MnNi4Al2Ge(11-20) surface (space group #166) by r2SCAN → surface energy σ 1.49 J m-2
ThSb2O7 (space group Imma), (100) surface by r2SCAN → surface energy σ 1.51 J m-2